Computed values

compound	space group	system	functional	result
BiBO₃	R3̄c, rhombohedral	-	r2SCAN	net magnetization 0.0 μ_B/atom
Rb₄K₆Tl₅Cl₁₅	C2/m, monoclinic	-	r2SCAN+rVV10	net magnetization 0.0 μ_B/atom
Ta2FeH2	I4/mmm	-	r2SCAN	V/N 10 Å³ per atom
SrAl₂As₂	R3̄m, rhombohedral	-	r2SCAN+rVV10	m_h* along the heaviest direction 0.50 m0; VB1–VB2 splitting at the VBM 1.61 eV; minimum energy separation to the next conduction band for states near the CBM 0.58 eV; minimum splitting between the top two valence bands near the VBM 1.52 eV; heavier-carrier mean m* 0.34 m0; contrast between electron and hole directions 40.5
FeTeSe	Pmn2₁, orthorhombic	-	HSE06	computed E_g^dir 1.51 eV
Ga4GeS4	Cc	wavelength: 2090	at 2090 nm, r2SCAN carried to HSE06's gap by Miller's rule	largest effective NLO coefficient among phase-matching directions at 2090 nm 4.60 pm/V; nonlinear optical figure of merit d²/n³ for phase matching at 2090 nm 1.27 pm²/V²; powder SHG coefficient at 2090 nm 13.36 pm/V; maximum second-order NLO coefficient d with the second harmonic co-polarized with the 2090 nm pump 24.51 pm/V
LiNb3I8	P3m1	-	r2SCAN+D4	heat of formation -0.7 eV atom⁻¹
Na₂GeTeO₆	R3, rhombohedral	-	r2SCAN	heat of formation -1.7 eV atom⁻¹
ZrIrBi	F4̄3m, cubic	-	PBEsol, Reuss's bound at 300 K	PBEsol Reuss bulk modulus K_R at 300 K 144 GPa
ZrO(SO₄)	I4̄m2, tetragonal	-	PBEsol	maximum longitudinal piezoelectric constant e_33 1.32 C/m²; maximum longitudinal piezoelectric strain coefficient 10.4 pC/N; piezoelectric voltage coefficient g_33 along the direction of its maximum 32.2 mV m/N; maximum shear piezoelectric coefficient 18.5 pC/N; hydrostatic piezoelectric charge coefficient 0.0 pC/N; highest piezoelectric coupling k² for thickness-longitudinal vibration 2.4 %
ZrTiB2C	R3m	-	r2SCAN	net magnetization 0.0 μ_B/atom
ScTaC2	P4/mmm	-	phonons alone in PBEsol, at 300 K	electronic mean free path ℓ at T = 300 K 12.3 nm
Mg₂Zn₃Si₄As₉	C2, monoclinic	-	PBEsol, Reuss's bound at 300 K	PBEsol Reuss bulk modulus K_R at 300 K 64.4 GPa
Rb3CuAg2P2	C2/m	-	r2SCAN	net magnetization 0.0 μ_B/atom
CaBi	P63/mmc	-	r2SCAN	ρ_calc 5.95 g/cm³; cohesion energy 3.12 eV atom⁻¹; DOS at E_F 0.259 per eV per atom
BaPd₂Al₂	P4/nmm, tetragonal	wavelength: 633, thickness: 10	PBEsol	minimum plasma energy over polarizations 3.30 eV; optical reflectivity at a wavelength of 633 nm 68 %; localised surface plasmon Q factor (−ε_1/ε_2) for 633 nm light 0.83; lightness L* 85; colour coordinate a* -6; yellowness (b*) 18